DFT results

the reaction Ir(C2H4)2(Cp)* → Ir(C2H4)(Cp)* + C2H4* on Ir(211) precovered with 7.7 NH per nm² (simulation cell of 1.82 nm² in the surface plane) was studied in RPBE//rev-vdW-DF2 (remark: the barrier may be too high, as the path starts above the reactants' lowest state; the clean surface was searched harder than the layer; DFT didn't follow the whole path; the clean surface's value is doubtful), where its ETS(covered) − ETS(clean), both relative to the gas phase equals 4.71 eV.
Within rev-vdW-DF2, the reaction MoO2(acac)2* → MoO2(acac)* + acac* on Mo(110) precovered with 11.4 Si per nm² (1.75 nm² cell, acac: acetylacetonate) (remark: this method missed its lab check on clean surfaces' barriers; the barrier may be too high, as the path starts above the reactants' lowest state; DFT didn't follow the whole path; it binds differently on the clean surface) is found to have an ETS(covered) − ETS(clean), both relative to the gas phase of 3.80 eV.
Within rev-vdW-DF2, the reaction Ru(chd)(CO)3* → Ru(CO)3* + chd* on Al-terminated RuAl(100) precovered with 6.2 CH3 per nm² (1.61 nm² cell, chd: 1,3-cyclohexadiene) (remark: this method missed its lab check on clean surfaces' barriers; the clean surface's value is doubtful; DFT didn't follow the whole path; it binds differently on the clean surface) is found to have an ETS(covered) − ETS(clean), both relative to the gas phase of 0.77 eV.
Within optB88-vdW//rev-vdW-DF2, CH3CH(CH3)OH* → CH3CH(CH3)O* + H* on Ru(0001) precovered with 0.6 cymene nm⁻² (1.59 nm² cell, cymene: p-cymene) (remark: the same calculation in rev-vdW-DF2 missed its lab check on clean surfaces' barriers; the clean surface's cell may differ in width) is found to have an ETS(covered) − ETS(clean), both relative to the gas phase of -0.02 eV.
HCOOH(ads) → HCOO(ads) + H(ads) on Rh(111) with 1.3 nm⁻² of preadsorbed hexafluoroacetylacetonate (1.57 nm² cell, hfac: hexafluoroacetylacetonate) was studied in r2SCAN+rVV10//rev-vdW-DF2 (remark: the same calculation in rev-vdW-DF2 missed its lab check on clean surfaces' barriers; the slab's lower magnetic state isn't used; the clean surface's value is doubtful; the clean surface's cell may differ in width), where its ETS(covered) − ETS(clean), both relative to the gas phase equals -0.12 eV.
Within optB88-vdW//rev-vdW-DF2, the reaction IrF6* → IrF5* + F* on Al/Ir-terminated IrAl(110) precovered with 6.8 CH3 per nm² (1.02 nm² cell) (remark: the same calculation in rev-vdW-DF2 missed its lab check on clean surfaces' barriers; the saddle has no imaginary mode on a rigid slab; it binds differently on the clean surface) is found to have an ETS(covered) − ETS(clean), both relative to the gas phase of 0.60 eV.
the reaction Ti(CH3)Cl3* → TiCl3* + CH3* on Al-terminated Al3Ti(110) precovered with 17.9 Ti per nm² (1.4 nm² cell) was studied in optB88-vdW//rev-vdW-DF2 (remark: the same calculation in rev-vdW-DF2 missed its lab check on clean surfaces' barriers; the saddle has no imaginary mode on a rigid slab; the surface itself rearranges; the clean surface was searched harder than the layer), where its ETS(covered) − ETS(clean), both relative to the gas phase equals -4.46 eV.
the reaction SiCH3* → CH3* + Si* on Si-terminated NbSi2(10-12) precovered with 9.8 C per nm² (1.53 nm² cell) was studied in RPBE//rev-vdW-DF2 (remark: the layer has a lower arrangement that the search missed; the surface itself rearranges; counts from the reactant's rearranged layer; the top may be too high, as its layer is in a higher form than the reactant's; the search may have missed a lower arrangement of the layer; may include a further rebuilding of the surface; the layer is metastable), where its ETS(covered) − ETS(clean), both relative to the gas phase equals 1.13 eV.
the reaction SiH3N(CH3)2* → N(CH3)2* + SiH3* on Si-terminated PtSi(011) (axes b < a < c) precovered with 5.1 F per nm² (simulation cell of 1.58 nm² in the surface plane) was studied in RPBE//rev-vdW-DF2 (remark: the surface itself rearranges; the layer rearranges into a higher form than its reference, and a lower one may exist; it binds differently on the clean surface), where its ETS(covered) − ETS(clean), both relative to the gas phase equals 1.39 eV.
the reaction Ni(tmeda)Cl2* → NiCl2* + tmeda* on Al/Ni-terminated NiAl(110) precovered with 7.3 CH3 per nm² (1.64 nm² cell, tmeda: tetramethylethylenediamine) was studied in r2SCAN+rVV10//rev-vdW-DF2 (remark: the same calculation in rev-vdW-DF2 missed its lab check on clean surfaces' barriers; the clean surface's value is doubtful; DFT didn't follow the whole path; may be bound too weakly, as this method favours another spin; it binds differently on the clean surface), where its ETS(covered) − ETS(clean), both relative to the gas phase equals 0.67 eV.
the reaction TiF4* → TiF3* + F* on Al-terminated γ-TiAl(110) precovered with 8.8 CH3 per nm² (simulation cell of 1.37 nm² in the surface plane) was studied in RPBE//rev-vdW-DF2 (remark: the layer has a lower arrangement that the search missed; the barrier may be too high, as the path starts above the reactants' lowest state; the surface itself rearranges; the layer rearranges into a higher form than its reference, and a lower one may exist; the search may have missed a lower arrangement of the layer; may include a further rebuilding of the surface; the layer is metastable), where its ETS(covered) − ETS(clean), both relative to the gas phase equals 2.31 eV.
Within RPBE//rev-vdW-DF2, the elementary step Ni(CH2CHCH2)2* → Ni(CH2CHCH2)* + CH2CHCH2* over the Ni/Si termination of NiSi(111) after deposition of 7.8 Ni atoms per nm² (simulation cell of 1.16 nm² in the surface plane) (remark: the barrier may be far too high, as the path may not begin at the reactant's lowest pose; it binds differently on the clean surface) is found to have an ETS(covered) − ETS(clean), both relative to the gas phase of -0.77 eV.
the reaction Si2H6* → SiH3SiH2* + H* on Si-terminated C54-TiSi2(111) precovered with 5.9 I per nm² (1.36 nm² cell) was studied in optB88-vdW//rev-vdW-DF2 (remark: the same calculation in rev-vdW-DF2 missed its lab check on clean surfaces' barriers; the layer has a lower arrangement that the search missed; the surface itself rearranges; the layer rearranges into a higher form than its reference, and a lower one may exist; it binds differently on the clean surface), where its ETS(covered) − ETS(clean), both relative to the gas phase equals 0.73 eV.
the reaction Cu(dmap)2* → Cu(CH3N(CH3)CH2CH(CH2)O)(dmap)* + H* on Al-terminated θ-CuAl2(001) precovered with 1.6 dmap per nm² (1.83 nm² cell, dmap: 1-dimethylamino-2-propoxide) was studied in r2SCAN+rVV10//rev-vdW-DF2 (remark: the same calculation in rev-vdW-DF2 missed its lab check on clean surfaces' barriers; the surface itself rearranges; the layer rearranges into a higher form than its reference, and a lower one may exist; it binds differently on the clean surface), where its ETS(covered) − ETS(clean), both relative to the gas phase equals 1.80 eV.
the reaction H2* → 2 H* on Al-terminated Al3Ta(110) precovered with 3.6 N(CH3)2 per nm² (1.4 nm² cell) was studied in rev-vdW-DF2 (remark: this method missed its lab check on clean surfaces' barriers; the saddle is mainly another motion than the bond's breaking; it binds differently on the clean surface), where its ETS(covered) − ETS(clean), both relative to the gas phase equals -0.11 eV.
Ir(PF3)* → Ir* + PF3* (IrSi(011), b < a < c, Si-terminated, precovered with 16.5 Si nm⁻²) (simulation cell of 1.57 nm² in the surface plane) was studied in RPBE//rev-vdW-DF2 (remark: the surface itself rearranges; only an estimate, as no saddle converged; it binds differently on the clean surface), where its ETS(covered) − ETS(clean), both relative to the gas phase equals -2.36 eV.
the reaction RhCl3* → RhCl2* + Cl* on Si-terminated MnP-type RhSi(011) (axes b < a < c) precovered with 7.6 Cl per nm² (1.58 nm² cell) was studied in rev-vdW-DF2 (remark: this method missed its lab check on clean surfaces' barriers; the layer rearranges into a higher form than its reference, and a lower one may exist), where its ETS(covered) − ETS(clean), both relative to the gas phase equals 1.90 eV.
the reaction SiHCl3* → SiHCl2* + Cl* on Co/Si-terminated CoSi(100) precovered with 1.9 (EtCp) per nm² (1.56 nm² cell) was studied in RPBE//rev-vdW-DF2 (remark: DFT didn't follow the whole path; it binds differently on the clean surface; the clean surface's cell may differ in width), where its ETS(covered) − ETS(clean), both relative to the gas phase equals 0.66 eV.
the reaction NH* + O* → OH* + N* on Si-terminated CoSi2(111) precovered with 9.9 N per nm² (1.12 nm² cell) was studied in rev-vdW-DF2 (remark: this method missed its lab check on clean surfaces' barriers; the surface itself rearranges; the program warned about an electronic state; the layer rearranges into a higher form than its reference, and a lower one may exist; may include a further rebuilding of the surface), where its ETS(covered) − ETS(clean), both relative to the gas phase equals -2.34 eV.
bond scission RuCl4* → RuCl3* + Cl* on Ru/Si-terminated CsCl-structure RuSi(110) bearing 4.1 coadsorbed N(CH3)2 per nm² (simulation cell of 0.97 nm² in the surface plane) was studied in RPBE//rev-vdW-DF2 (remark: the saddle has no imaginary mode on a rigid slab; the surface itself rearranges; the layer rearranges into a higher form than its reference, and a lower one may exist), where its ETS(covered) − ETS(clean), both relative to the gas phase equals 3.58 eV.
the reaction SiH3N(CH3)2* → SiH2N(CH3)2* + H* on Ni-terminated δ-Ni2Si(100) (axes b < a < c) precovered with 13.4 Si per nm² (1.05 nm² cell) was studied in rev-vdW-DF2 (remark: this method missed its lab check on clean surfaces' barriers; the surface itself rearranges; it binds differently on the clean surface), where its ETS(covered) − ETS(clean), both relative to the gas phase equals 1.62 eV.
Within RPBE//rev-vdW-DF2, the reaction Sc(Me-amd)Cp2* → ScCp2* + Me-amd* on Al/Sc-terminated Al3Sc(111) precovered with 6.9 CH3 per nm² (2.03 nm² cell, Me-amd: N,N'-dimethylacetamidinate) (remark: the layer rearranges into a higher form than its reference, and a lower one may exist; DFT didn't follow the whole path; it binds differently on the clean surface; the clean surface's value is doubtful) is found to have an ETS(covered) − ETS(clean), both relative to the gas phase of 3.46 eV.
Within rev-vdW-DF2, the reaction MoO2Br2* → MoO2Br* + Br* on Si-terminated tetragonal MoSi2(112) precovered with 8.1 Cl per nm² (1.24 nm² cell) (remark: this method missed its lab check on clean surfaces' barriers; the layer has a lower arrangement that the search missed; the barrier may be far too high, as the path may not begin at the reactant's lowest pose; the saddle has no imaginary mode on a rigid slab; the surface itself rearranges; the layer rearranges into a higher form than its reference, and a lower one may exist; may include a further rebuilding of the surface; it binds differently on the clean surface) is found to have an ETS(covered) − ETS(clean), both relative to the gas phase of 3.62 eV.
the reaction SiO* → O* + Si* on Si-terminated Mo3Si(110) precovered with 11.8 O per nm² (simulation cell of 1.35 nm² in the surface plane) was studied in RPBE//rev-vdW-DF2 (remark: the layer has a lower arrangement that the search missed; the barrier may be too high, as the path starts above the reactants' lowest state; the saddle has no imaginary mode on a rigid slab; the surface itself rearranges; the layer rearranges into a higher form than its reference, and a lower one may exist), where its ETS(covered) − ETS(clean), both relative to the gas phase equals 1.04 eV.
SiH2Cl2* → SiHCl2* + H* on TaSi2(10-12), Si-terminated, 7.9 CH3O nm⁻² precoverage (simulation cell of 1.53 nm² in the surface plane) was studied in rev-vdW-DF2 (remark: this method missed its lab check on clean surfaces' barriers; the layer has a lower arrangement that the search missed; the surface itself rearranges; counts from the reactant's rearranged layer; the top may be too high, as its layer is in a higher form than the reactant's; the search may have missed a lower arrangement of the layer; may include a further rebuilding of the surface; the barrier may be too low, as DFT didn't follow the whole path; it binds differently on the clean surface), where its ETS(covered) − ETS(clean), both relative to the gas phase equals 1.25 eV.